formula & space group & system & theory & remark & result \\
\hline
In₂Ir₄EuGe₄ & I4̄2m, tetragonal & - & HSE & - & calculated least direct gap 0.81 eV \\
ZnIn2Te4 & P2/m & - & AMSET (on HSE06's bands) & - & mobility of electrons in the photodiode 48.4 cm²/(V s); mobility of holes in the photodiode 38.8 cm²/(V s) \\
orthorhombic barium iodide (010) surface & Pnma, orthorhombic & - & r2SCAN+rVV10 & - & surface energy 0.33 J/m² \\
NaCaBeSi2O6F & P212121 & - & r²SCAN & - & shear modulus 57 GPa; Young's modulus 145 GPa \\
galena (lead(II) sulfide) & - & - & AMSET without the carriers' screening of phonons (r2SCAN's bands fitted to HSE06's, with spin-orbit coupling) & - & share of polar phonons in the pure crystal's scattering of electrons at 900 K 95 %; ratio of the best axis's peak power factor with electrons at 900 K by AMSET to the worst axis's at that doping 1.0; peak power factor with electrons at 900 K by AMSET along the best axis 12.1 μW/(cm K²); conductivity with 10¹⁹ electrons per cm³ at 900 K by AMSET 91 S/cm; mobility with 10¹⁹ electrons per cm³ at 900 K by AMSET 51 cm²/(V s) \\
CoLa₂CaO₆ & P2₁/c, monoclinic & temperature: 300 & Boltzmann equation in PET-OMat, on a structure that the potential relaxed and DFT didn't & - & mean width of the phonons, as a share of their frequency, at 300 K by the Boltzmann equation in a learned potential 2.99 %; share of the lattice thermal conductivity that is tunnelling between modes at 300 K by the Boltzmann equation in a learned potential 15.58 %; share of the heat-carrying phonons' scattering that is by four-phonon collisions at 300 K by the Boltzmann equation in a learned potential 5.4 %; free path beyond which half of the heat is carried at 300 K by the Boltzmann equation in a learned potential 21.8 nm \\
FeTbB & P4/nmm, tetragonal & - & r²SCAN & 4f moments left out; the magnetic order is undecided & net moment 0.55 μB per atom \\
Ga₂CuAsSe₂ & I4̄m2, tetragonal & temperature: 300 & r²SCAN & - & lattice thermal conductivity along c at 300 K by the Boltzmann equation in r2SCAN 7.21 W/(m K) \\
scandium disilicate (Sc₂Si₂O₇) & P1̄, triclinic & - & r²SCAN & - & bulk modulus 101 GPa \\
BeGeAs₂ & I4̄2d, tetragonal & - & PBEsol, with HSE06's band energies & - & acoustic phonons' share of the holes' resistance, to the nearest 5% 15 %; momentum relaxation time of holes 150 fs; hole mobility along c, where the crystal is tetragonal, trigonal or hexagonal 660 cm²/(V s); hole mobility from full matrix elements, along the best axis 800 cm²/(V s); size of the Seebeck coefficient with 10¹⁸ holes per cm³, by that model 360 μV/K; holes' density-of-states mass on HSE06's bands 0.41 mₑ \\
GaNaP & P3̄m1, trigonal & - & HSE & - & calculated band gap 0.00 eV \\
Cu₂TmGe₂ & I4/mmm, tetragonal & - & phonons alone in r2SCAN, at 300 K & - & mean free path of electrons at 300 K in r2SCAN 15.5 nm \\
SnAg₂TeSe₂ & Cmc2₁, orthorhombic & - & HSE06 with independent particles & - & electronic permittivity by independent particles on HSE06's bands 8.05; absorption coefficient at 248 nm on HSE06's bands 78.70 per μm \\
chalcopyrite zinc tin arsenide & - & - & HSE06+D3 & - & net moment 0.00 μB per atom \\
Mo₃GdBaKO₁₂ & Cc, monoclinic & - & r2SCAN+U & without LO-TO splitting & top optical phonon 956 cm⁻¹ \\
Al₂Mn₃B₂ & P2/m, monoclinic & - & r²SCAN & - & net moment 0.00 μB per atom \\
ULu₂O₆ (013) surface & P2/c, monoclinic & - & r²SCAN & - & surface energy 0.94 J/m² \\
Zn₂CdO₃ & Cc, monoclinic & - & AMSET without the carriers' screening of phonons (r2SCAN's bands fitted to HSE06's, with spin-orbit coupling) & - & mobility of holes at 600 K by AMSET 3 cm²/(V s); peak power factor with holes at 600 K by AMSET 12.5 μW/(cm K²); Seebeck coefficient with 10¹⁹ holes per cm³ at 600 K by AMSET 541 μV/K; peak figure of merit with holes at 600 K for an assumed lattice 0.52; mobility of holes at 600 K by AMSET along the second-best axis 3 cm²/(V s); rate at which polar phonons scatter holes in the pure crystal at 600 K 240.1 per ps \\
calcite-type indium borate & R3̄c, rhombohedral & - & HSE & - & energy of formation -2.14 eV per atom \\
Al₇Fe₉O₂₄ & P1, triclinic & - & r2SCAN+U & the magnetic order is undecided & net moment 0.38 μB per atom \\
ZnCa₅O₆ & C2/m, monoclinic & - & Boltzmann equation in r2SCAN & - & mean width of the phonons, as a share of their frequency, at 300 K by the Boltzmann equation in r2SCAN 22.24 % \\
In₃Se₂ & R3̄m, rhombohedral & - & G0W0 from r2SCAN & - & narrowing of the bands at the Fermi level by G0W0 from r2SCAN -2 %; occupied bandwidth by G0W0 from r2SCAN 1.23 eV; quasiparticle weight Z at the Fermi level by G0W0 from r2SCAN 0.714 \\
IrAl₆O₁₂ & R3̄, rhombohedral & - & r²SCAN & - & net moment 0.00 μB per atom \\
Ru₄MgSi₃ (113) surface & P4/mmm, tetragonal & - & r²SCAN & - & work function 4.21 eV \\